We ran HISS on the CuOSSc (101) surface (P4/nmm, tetragonal) (thickness t = 6.6 Å) (remark: doubtful: the cells may differ in a second way, such as a distortion that only some of them made, so their differences needn't come from the stated change) and found that its calculated electronic band gap is 2.53 eV. We ran vdW-DF-C09 on the GaPt4Sc5 (110) surface (P4/mmm, tetragonal) (thickness t = 9.3 Å) and found that its calculated electronic band gap is 0.00 eV. We ran r²SCAN on the MoTa3W (100) surface (C2/m, monoclinic) (thickness t = 13.1 Å) and found that its density of states within about 0.2 eV of the Fermi energy is 0.925 states/eV per atom. When the point defect Zr(i)[0] in As4HfPd4Zr2 (P1, triclinic) (33 atoms per supercell) is calculated with optB88-vdW, the density of states within about 0.4 eV of the Fermi energy is 0.412 states/eV per atom. We ran HSE on the (010) surface of Li3OsO4 (C2/m) (4.3 Å film) (remark: not the ground state) and found that its calculated electronic band gap is 0.00 eV. We ran r²SCAN on the point defect V(Rh)[0] in BaRh2Zn2 (I4/mmm, tetragonal) (25-atom simulation cell, with respect to the elemental phases) and found that its formation energy is 0.55 eV. We ran DD-RSH-CAM on the point defect V(O)[0] in Cd2GaNaO4 (I-42m, tetragonal) (40 atoms per supercell) and found that its calculated max. energy gap near E_F is 3.209 eV and its calculated occupied-unoccupied gap is 3.209 eV. We ran r²SCAN on B2MgS4 (I4/m, tetragonal) and found that its unit-cell edge length a is 6.862 angstrom and its c is 5.194 angstrom.